Calculated properties

* rock-salt titanium mononitride (space group Fm-3m, cubic), P_N center, 1 in 16: PBEsol unit-cell parameter a 4.258 angstrom, mean dopant-site bond length (CN = 6) 2.278 angstrom, ΔV/V (per-atom volumes) 3.886 %
* Ge2BiSb3Te8 (space group Pm, monoclinic), V_Te[0] center (site 6 of 8), 28-atom cell: HSE06@PBE computed largest eigenvalue gap in the neighborhood of the Fermi level 0.310 eV, computed E_gap (HOMO-LUMO) 0.310 eV
* (11-20) Al2NP surface (space group R3m, rhombohedral), 5.2 Å film: HSE06 VBM depth below vacuum 5.74 eV
* 3R-molybdenum diselenide (space group R3m, rhombohedral): rev-vdW-DF2 unit-cell parameter a 3.307 angstrom, c-axis lattice parameter 19.46 angstrom, density ρ 6.864 g/cm³, mean nearest-neighbor separation 2.540 angstrom, mean interlayer d-spacing 6.486 angstrom [observed: a = 3.292, c = 19.392 Å (3R); MoSe2 (hexagonal, P63/mmc): density = 6.9 g/cm³ (298 K)]
* calcium hafnium tin oxide (Ca4Hf3SnO12) (space group P-1, triclinic): SevenNet-l3i5+D3(BJ) (machine-learned potential) G_Hill 87.95 GPa, Hill-averaged Young's modulus 223.1 GPa, highest Γ-point phonon frequency of the simulation cell 773.7 cm-1, energy relative to the composition-weighted average of CaSnO3 and CaHfO3 in their Pnma forms -4.232 meV atom⁻¹, Poisson's ratio (Hill) 0.268, longitudinal sound velocity vl (polycrystalline) 6.484 km s⁻¹
* Mg6Zn2Te7Se (space group Imm2): PBEsol computed bandgap 0.50 eV
* Be3ZnSTe3 (space group R3m, rhombohedral): RPBE average volume per atom 22.9 A^3/atom
* wurtzite CdSe (space group P63mc), (11-20) surface, 8.6 Å film: PBEsol+D3(BJ) (remark: doubtful: it includes the strain energy of another functional's geometry) specific surface energy 0.56 J m-2
* ordered Sr0.5Ca0.5TiO3 (space group I-42m, tetragonal), Na_Ca center, 1 in 4: PET-OMat-S (machine-learned potential) ΔE_sub 3.78 eV
* SnGeSi4 (space group Cm), (010) surface, 6.0 Å film, hydrogen-capped: PBEsol film thickness t between the outermost non-hydrogen atom centers 4.088 angstrom, d_min (non-H atoms only) 2.342 angstrom
* ordered FeSn0.125Ge0.125Si0.75 (space group R3, rhombohedral): PBE net spin moment 0.50 μB per atom
* scandium indium gallium oxide (ScInGa2O6) (space group R3, rhombohedral), Si_In center, 1 in 4: optB88-vdW (remark: doubtful: it includes the strain energy of another functional's geometry) ΔE_sub -0.47 eV
* (010) In2GaPAs2 surface (space group Cm, monoclinic), 8.3 Å film: PBE0@PBE VBM depth below vacuum 5.76 eV
* ordered Sn0.25Ge0.125Si0.625 (space group Pm, monoclinic): LDA computed E_gap (HOMO-LUMO) 0.000 eV
* bismuth indium oxide (BiIn3O6) (space group R3, rhombohedral), Ce_In center (site 1 of 3), 1 in 9: PBEsol (remark: doubtful: the moment doesn't fit the electron count, so bands are partly filled on this k-mesh) net magnetic moment of the simulation cell (spin only) 0.528 μB, highest spin magnetic moment among all atomic sites 0.551 μB
* lithium molybdenum carbide (LiMoC2) (space group R-3m, rhombohedral), (11-20) face, 9.2 Å film: r²SCAN+rVV10 density of states within about 0.2 eV of the Fermi energy 0.378 states/eV per atom
* cristobalite-type aluminium phosphate (space group I-4, tetragonal): HSE06@PBE computed bandgap 7.47 eV [observed: AlPO4 (phase not stated): optical gap = 8.1 eV]
* CuSe (space group P63/mmc), (10-10) surface, 10.1 Å film: PBE density of states within about 0.2 eV of the Fermi energy 0.768 states/eV per atom
* (11-20) Si2CGe surface (space group R3m, rhombohedral), 10.0 Å film: PBE+D3(BJ) vacuum work function 4.52 eV
* magnesium aluminum antimonide (Mg4AlSb) (space group R-3m, rhombohedral), Ag_Mg center (10-fold site), 1 in 16: PBE (remark: doubtful: it includes the strain energy of another functional's geometry) ΔE_sub -0.02 eV
* (111) AuCu3-type LaBi3 surface, 11.6 Å film: LDA (VWN) density of states within about 0.2 eV of the Fermi energy 0.658 states/eV per atom
* Ga3PAsSb (space group P3m1, trigonal): PET-OMAD-S (machine-learned potential) lowest optical phonon frequency at Γ (imaginary shown as negative) 46.51 cm-1
* SrPbTiSnO6 (space group F-43m): PBEsol (remark: doubtful: it includes the strain energy of another functional's geometry) energy relative to the composition-weighted average of Pb2TiSnO6 and Sr2TiSnO6 in their Fm-3m forms -1.114 meV atom⁻¹
* Sn2CGe (space group Pmn21), (100) surface, 5.8 Å film: PBEsol mean nearest-neighbor separation 2.289 angstrom, separation of the film's two opposite outermost atomic planes 5.191 angstrom, min. internuclear distance 2.107 angstrom
* (001) pyrite-type nickel diphosphide surface, 8.1 Å film: PBEsol vacuum work function 4.98 eV
* tetragonal scheelite BVO, Mg_Bi center, 1 in 4: PET-OMAD-S (machine-learned potential) ΔE_sub -1.05 eV
* Li4Mn3FeAs4O16 (space group Pm, monoclinic): CHGNet 0.3.0 (machine-learned potential) (remark: not the ground state) B0 57 GPa
* magnesium metal (space group R-3m, rhombohedral), V_Mg[0] center (site 1 of 2), 27-atom cell: PBE density of states within about 0.4 eV of the Fermi energy 0.458 states/eV per atom
* sodium strontium indium phosphide (NaSrIn3P4) (space group P-43m, cubic), In_Na[0] center, 36-atom cell: PBE mean outward NN displacement Δr around the defect -0.119 angstrom, largest displacement of a host atom 0.141 angstrom
* ordered Hf0.25Zr0.5Ti0.25Si (space group Pm, monoclinic), Ta_Zr center (site 1 of 2), 25% Ta: PBE density of states within about 0.4 eV of the Fermi energy 0.361 states/eV per atom
* InGaAlN3 (space group P3m1): PBE (remark: doubtful) mean high-frequency relative permittivity 6.915, polarization-averaged long-wavelength refractive index 2.630
* intermetallic Pt6GaSn (space group P4/mmm, tetragonal), Sb_Sn center, 1 in 4: PBE ΔE_sub 0.59 eV